DFT results

Task: estimate the r2SCAN-D4/SMD//B3LYP-D4 with no outer waters result for the aqueous equilibrium [Fe(H2O)6]³⁺ + Cl⁻ ⇌ [FeCl(H2O)5]²⁺ + H2O (remark: the same calculation in ωB97M-V/SMD missed its lab check; the method's mean absolute error on like measurements is 8.8 log units).
Answer: log10 K_assoc at T = 25 °C 16.9

Task: estimate the rev-vdW-DF2 result for SiCl4 on a (2×2)-O overlayer at fcc hollows on Ir(111), θ_O = 1/4 ML (non-dissociative adsorption, θ = 0.98 nm⁻²) (remark: not checked against measurements; at best metastable, as a reacted form is lower in r2SCAN+rVV10).
Answer: adsorption energy, negative when adsorption is favourable -0.51 eV

Q: What does DD-PBE0 give for substitutional N on the O site in amorphous Ga-Zn-O (Ga:Zn = 1:5) (O site, d(O–Ga) = 1.80, 1.82 Å and d(O–Zn) = 1.96 Å in the pristine structure, EF = E_CBM, chemical potentials from ½N2 and ½O2) (remark: a learned potential made the glass; not checked against measurements, and a related check on crystals missed; one site in one model; includes a lasting rearrangement of the glass)?
A: The formation energy in charge state +1 is 6.83 eV.

Task: estimate the transition-state theory on PBE0-D3(BJ) on r2SCAN+rVV10 geometries result for one He atom in a-Ga2O3 (remark: not checked against measurements; a learned potential made the glass; uncertain by an order of magnitude or more; a real film may be far more permeable).
Answer: log₁₀[P/(mol m⁻¹ s⁻¹ Pa⁻¹)] for the dilute gas at 25 °C, 5-cell median -39.0, log₁₀[P/(mol m⁻¹ s⁻¹ Pa⁻¹)] for the dilute gas at 200 °C, 5-cell median -29.5 and log₁₀[P/(mol m⁻¹ s⁻¹ Pa⁻¹)] for the dilute gas at 400 °C, 5-cell median -24.7

Task: estimate the r2SCAN + T-matrix and Boltzmann transport result for Ti incorporated on the B sublattice (TiB) in zinc-blende BP (space group F-43m) (off-centre Ti configuration with q = +1, phonon–electron scattering omitted) (remark: this method missed its lab check on dopants that give free carriers).
Answer: κ_lat(300 K) at a defect concentration of 1×10¹⁷ cm⁻³ 468 W m⁻¹ K⁻¹, κL at 300 K with 1 × 10¹⁸ defects/cm³ 437 W m⁻¹ K⁻¹, κph (T = 300 K, n_def = 1 × 10¹⁹ cm⁻³) 316 W m⁻¹ K⁻¹, lattice thermal conductivity at 300 K for a defect concentration of 1 × 10²⁰ cm⁻³ 148 W m⁻¹ K⁻¹ and κph (T = 300 K, n_def = 1 × 10²¹ cm⁻³) 51.9 W m⁻¹ K⁻¹

Q: What does DFT (r2SCAN) give for Mn on Mg's site in MgO (space group Fm-3m) (in its lowest form at each charge) (remark: the supercell may bias an open shell's anisotropy; not checked against measurements)?
A: The triply degenerate eigenvalue of the elastic dipole tensor (q = +2, EF = Ev, > 0 for dilatation of the crystal) is 0.7 eV.

Task: estimate the HISS result for N on O's site in amorphous In-Ga-Zn oxide (In:Ga:Zn = 2:1:1) (at an O site originally bonded to Zn at 1.99 Å, Zn at 2.02 Å, In at 2.15 Å, In at 2.17 Å) (remark: a learned potential made the glass; not checked against measurements, and a related check on crystals missed; a single hole may be bound too weakly; one site in one model).
Answer: effective electron correlation energy (U) 0.76 eV

Q: What does RPBE//r2SCAN+rVV10 give for the reaction HF(g) → F(surface) + 1/2 H2(g) on F-covered W(110) at a coverage of 1.2 F atoms/nm², starting from the clean surface (periodic surface cell, 0.85 nm² in area) (remark: r2SCAN+rVV10 missed its lab check)?
A: The coverage-averaged reaction energy, 0 → this coverage is -0.82 eV.

Task: estimate the rev-vdW-DF2 result for the dissociation of adsorbed CH3CH(CH)NC(CH3)O into adsorbed CH3CH(C)NC(CH3)O and H on Co(0001) (remark: this method missed its lab check).
Answer: ETS − EIS, with the adsorbed reactant as initial state 0.42 eV

Task: estimate the HISS result for an O vacancy near the interface of SiO2 on Si(001) (3.1 Å into the amorphous SiO2 from interface 2, at a site bonded to 2 Si, Fermi level at the VBM of Si, against O2 molecules) (remark: one site in one model; probably a metastable form; not checked against measurements).
Answer: defect formation energy in charge state +1 8.10 eV

Task: estimate the PW6B95-D3(BJ)//ωB97X-D3(BJ) result for the gas-phase protolysis Al(CH3CH(CH3)O)(CH3)2 + HCl → Al(CH3CH(CH3)O)(CH3)Cl + CH4 (remark: the same calculation in ωB97M-V missed its lab check on activation energies).
Answer: enthalpy barrier at 298 K with respect to the free reactants on the singlet potential energy surface 3.5 kJ/mol

Q: What does ωB97M-V//ωB97X-D3(BJ) give for gaseous RhBr (name: rhodium monobromide)?
A: The bromine 4p content of the orbital vacated by vertical electron removal is 68 %, the rhodium 4d content of the orbital vacated by vertical electron removal is 30 % and the r_rms of the orbital vacated on vertical ionisation is 1.7 Å.